Calculated properties

| crystal | symmetry | functional | high-energy cut-off of the phonon spectrum [meV] |
|---|---|---|---|
| NdZn3 | No. 62 | r2SCAN | 25 |